DFT results

With r2SCAN+rVV10, we obtain for the (11-20) surface of NaScS2 in R-3m (5.6 Å film) a computed minimum direct band gap of 1.642 eV.
Calculations on a two-dimensional (2D) nanosheet of trigonal magnesium iodide in P3m1 (4 layers) with r2SCAN+D3(BJ) yield an average electron effective mass of 0.40 m₀.
Calculations on CrB-type YGe in Cmcm with DFT (PBEsol) yield a ΔHf of -0.98 eV atom⁻¹.
With r2SCAN+D4, we obtain for tetragonal Ga4InP2As3 in I-4m2 a computed E_gap of 1.05 eV.
Calculations on the (100) facet of orthorhombic TiIr2 intermetallic in Cmmm (7.7 Å film) with DFT (LDA) (remark: doubtful: it includes the strain energy of another functional's geometry) yield a surface energy γ of 3.76 J/m².
Calculations on substitutional Ga on the Zn site (next to 6 Ag and 2 Au) in orthorhombic AuAg5Zn6 intermetallic in Cmmm (1 in 18) with hybrid DFT (HSE06) yield a substitutional energy of 0.18 eV.
Calculations on the (100) facet of tetragonal ZrCuSi2 (zirconium copper silicide) in P4/nmm (5.5 Å film) with DFT (r2SCAN) (remark: doubtful: it includes the strain energy of another functional's geometry) yield a surface energy γ of 2.03 J/m².
Calculations on the (10-11) surface of Cr2Pd2C in R-3m (4.8 Å film) with HSEsol yield a computed E_gap of 0.00 eV.
With HSE12s, we obtain for monoclinic SnPb4Se4Te(010) surface in Cm (8.7 Å film) an electron affinity of 3.46 eV.
Calculations on sigma-nickel pyrophosphate(010) surface (4.9 Å film) with r2SCAN+rVV10 (remark: not the ground state) yield a largest local spin magnetic moment μ_spin of 1.689 μ_B.
With rVV10, we obtain for neutral interstitial Si in monoclinic neptunium disilicide in C2/c (24-atom cell, Si-rich) (remark: doubtful: it includes the strain energy of another functional's geometry) an energy of formation of 2.86 eV.
Calculations on FrRuF6 in R-3m with r2SCAN+D3(BJ) (remark: doubtful) yield a mh* (harmonic average over directions) of 8.177 m₀.